First-principles data

rev-vdW-DF2 run on OH-terminated α-Al2O3(0001) with a bridging OH density of 15.3 nm⁻², ordered monolayer of the aminosilane C15H33NSi (O-H* + R-SiMe2(NMe2) → O-SiMe2R* + HNMe2, R = undec-10-enyl), molecules packed at 3.41 per nm², 2 to a cell (remark: not checked against measurements) finished: SAM formation energy per molecule vs the unfunctionalized surface and gas-phase precursor (negative if exothermic) = -0.08 eV, energy change per unit area on reaction of the gas with the uncoated surface (negative if energy is released) = -0.3 eV/nm²
BEEF-vdW on rev-vdW-DF2 geometries run on uncoated RuAl(110) substrate, ordered monolayer of the sulfonic acid C10H5F17O3S (R-SO3H → RSO3* + ½ H2, R = 1H,1H,2H,2H-perfluorodecyl), molecules packed at 3.19 per nm², 2 to a cell (remark: not checked against measurements; r2SCAN+rVV10's magnetism here may be an artefact) finished: SAM formation energy per molecule vs the unfunctionalized surface and gas-phase precursor (negative if exothermic) = -2.28 eV, bare-substrate work function = 4.91 eV
BEEF-vdW on rev-vdW-DF2 geometries run on uncoated MgO(100) substrate, ordered monolayer of the alcohol C18H38O (R-OH → RO* + H*, R = octadecyl, H* on a surface anion), molecules packed at 4.55 per nm², 2 to a cell (remark: not checked against measurements; protons moved, so the layer isn't quite the equation's product) finished: SAM formation energy per molecule vs the unfunctionalized surface and gas-phase precursor (negative if exothermic) = -1.71 eV
r2SCAN+rVV10 on rev-vdW-DF2 geometries run on Al(111) (clean surface), ordered monolayer of the phosphonic acid C11H26NO3P (R-PO(OH)2 → RPO3H* + ½ H2, R = 11-aminoundecyl), molecules packed at 4.15 per nm², 2 to a cell (remark: not checked against measurements; a thicker slab binds a little more weakly) finished: SAM formation energy per molecule vs the unfunctionalized surface and gas-phase precursor (negative if exothermic) = -3.45 eV
rev-vdW-DF2 run on Pt(111) (clean surface), ordered monolayer of the phosphonic acid C12H24F3O3P (R-PO(OH)2 → RPO3H* + ½ H2, R = 12,12,12-trifluorododecyl), molecules packed at 5 per nm², 1 to a cell (remark: not checked against measurements; includes a rearrangement of the surface) finished: SAM formation energy per molecule vs the unfunctionalized surface and gas-phase precursor (negative if exothermic) = -1.70 eV, energy change per unit area on reaction of the gas with the uncoated surface (negative if energy is released) = -8.5 eV/nm²
r2SCAN+rVV10 on rev-vdW-DF2 geometries run on clean θ-TaN(0001) (Ta-terminated), ordered monolayer of the carboxylic acid C13H26O2 (R-COOH → RCOO* + ½ H2, R = dodecyl), molecules packed at 3.84 per nm², 2 to a cell (remark: not checked against measurements; the uncoated surface has a lower, rebuilt form; a carboxylate has bent over, and binds through its carbon too) finished: SAM formation energy per molecule vs the unfunctionalized surface and gas-phase precursor (negative if exothermic) = -4.44 eV
r2SCAN+rVV10 on rev-vdW-DF2 geometries run on Ir(111) (clean surface), ordered monolayer of the sulfonic acid C18H38O3S (R-SO3H → RSO3* + ½ H2, R = octadecyl), molecules packed at 5.24 per nm², 1 to a cell (remark: not checked against measurements; a thicker slab probably binds a little more strongly) finished: SAM formation energy per molecule vs the unfunctionalized surface and gas-phase precursor (negative if exothermic) = -2.44 eV
BEEF-vdW on rev-vdW-DF2 geometries run on bare wurtzite ZnO(10-10), ordered monolayer of the carboxylic acid C13H10O2 (R-COOH → RCOO* + H*, R = biphenyl-4-yl, H* on a surface anion), 2.39 molecules per nm², 2 per cell (remark: not checked against measurements) finished: SAM formation energy per molecule vs the unfunctionalized surface and gas-phase precursor (negative if exothermic) = -2.61 eV
optB88-vdW on rev-vdW-DF2 geometries run on Ag(111) (clean surface), ordered monolayer of the alcohol C10H5F17O (R-OH → RO* + ½ H2, R = 1H,1H,2H,2H-perfluorodecyl), molecules packed at 3.47 per nm², 1 to a cell (remark: not checked against measurements) finished: SAM formation energy per molecule vs the unfunctionalized surface and gas-phase precursor (negative if exothermic) = -0.95 eV
r2SCAN+rVV10 on rev-vdW-DF2 geometries run on Rh(111) (clean surface), ordered monolayer of the carboxylic acid C12H24O3 (R-COOH → RCOO* + ½ H2, R = 11-hydroxyundecyl), molecules packed at 4.6 per nm², 2 to a cell (remark: not checked against measurements) finished: SAM formation energy per molecule vs the unfunctionalized surface and gas-phase precursor (negative if exothermic) = -1.99 eV, bare-substrate work function = 5.25 eV
r2SCAN+rVV10 on rev-vdW-DF2 geometries run on Ru(0001) (clean surface), ordered monolayer of the alkyne C12H5F17 (R-C≡CH → RCC* + ½ H2, R = 1H,1H,2H,2H-perfluorodecyl), molecules packed at 2.27 per nm², 1 to a cell (remark: not checked against measurements) finished: SAM formation energy per molecule vs the unfunctionalized surface and gas-phase precursor (negative if exothermic) = -3.56 eV, bare-substrate work function = 5.16 eV
optB88-vdW on rev-vdW-DF2 geometries run on uncoated TiC(100) substrate, ordered monolayer of the amine C4H11N (R-NH2 → RNH2*, R = butyl), molecules packed at 4.29 per nm², 2 to a cell (remark: not checked against measurements) finished: SAM formation energy per molecule vs the unfunctionalized surface and gas-phase precursor (negative if exothermic) = -1.26 eV
optB88-vdW on rev-vdW-DF2 geometries run on bare WC(0001), ending in W, ordered monolayer of the amine C10H6F17N (R-NH2 → RNH2*, R = 1H,1H,2H,2H-perfluorodecyl), molecules packed at 2.73 per nm², 1 to a cell (remark: not checked against measurements) finished: SAM formation energy per molecule vs the unfunctionalized surface and gas-phase precursor (negative if exothermic) = -2.37 eV
BEEF-vdW on rev-vdW-DF2 geometries run on bare hexagonal La2O3(0001), ordered monolayer of the thiol C8H18S (R-SH → RS* + H*, R = octyl, H* on a surface anion), molecules packed at 4.99 per nm², 2 to a cell (remark: not checked against measurements; includes a rearrangement of the surface) finished: SAM formation energy per molecule vs the unfunctionalized surface and gas-phase precursor (negative if exothermic) = -0.72 eV
optB88-vdW on rev-vdW-DF2 geometries run on H-covered diamond(111) with one H per top C site, ordered monolayer of the alkene C8H8 (C-H* + R-CH=CH2 → C-CH2CH2R*, R = phenyl), molecules packed at 5.21 per nm², 2 to a cell (remark: not checked against measurements) finished: SAM formation energy per molecule vs the unfunctionalized surface and gas-phase precursor (negative if exothermic) = -0.37 eV
r2SCAN+rVV10 on rev-vdW-DF2 geometries run on uncoated GaN(10-10) substrate, ordered monolayer of the thiol C10H5F17S (R-SH → RS* + H*, R = 1H,1H,2H,2H-perfluorodecyl, H* on a surface anion), molecules packed at 2.43 per nm², 2 to a cell (remark: not checked against measurements) finished: SAM formation energy per molecule vs the unfunctionalized surface and gas-phase precursor (negative if exothermic) = -3.74 eV